crystal, space group, system, theory, remark, result
diamond cubic Si, Fd-3m, "Co on Si's site, charge -1", r2SCAN, "rough, as its electronic state depends on the k-points; its structure depends on the supercell's size", on-site IFC of Co (softest axis) 12.1 eV/Å²; on-site force constant of Co along the intermediate principal axis 12.8 eV/Å²; on-site spring constant k_max of cobalt in the direction of greatest stiffness 19.6 eV/Å²
zinc-blende BP, -, "Co substituting for B, q = +1, spin S = 1/2", HSE06, "rough, as its spin state depends on the k-points", on-site IFC of Co (softest axis) 17.9 eV/Å²; on-site force constant of Co along the intermediate principal axis 17.9 eV/Å²; on-site spring constant k_max of cobalt in the direction of greatest stiffness 22.8 eV/Å²
cubic BN, "F-43m, cubic", "Co substituting for B, defect charge -1, spin magnetic moment 3 μB", r2SCAN, -, diagonal element of the isotropic on-site force-constant matrix of Co 31.0 eV/Å²
AlN, -, "Co substituting for Al, defect charge -1, spin magnetic moment 3 μB", PBEsol, -, on-site IFC of Co (softest axis) 10.4 eV/Å²; on-site force constant of Co along the intermediate principal axis 11.3 eV/Å²; on-site spring constant k_max of cobalt in the direction of greatest stiffness 11.3 eV/Å²
cubic diamond (C), -, "Co interstitial, charge state -1", PBEsol, "from a small supercell, whose images affect the defect strongly", on-site IFC of Co (softest axis) 24.3 eV/Å²; on-site force constant of Co along the intermediate principal axis 53.8 eV/Å²; on-site spring constant k_max of cobalt in the direction of greatest stiffness 53.8 eV/Å²
β-SiC, -, "Co substituting for C, relaxed off-site Co, interstitial–vacancy-like configuration, defect charge +1", HSE06, "from a small supercell, whose images affect the defect strongly; rough, as a distortion around the defect is nearly unstable", on-site IFC of Co (softest axis) 11.3 eV/Å²; on-site force constant of Co along the intermediate principal axis 23.0 eV/Å²; on-site spring constant k_max of cobalt in the direction of greatest stiffness 23.0 eV/Å²
GaAs, -, "Co substituting for Ga, defect charge -1, spin magnetic moment 3 μB", PBEsol, its small supercell probably lowers the symmetry, on-site IFC of Co (softest axis) 10.6 eV/Å²; on-site force constant of Co along the intermediate principal axis 10.6 eV/Å²; on-site spring constant k_max of cobalt in the direction of greatest stiffness 10.7 eV/Å²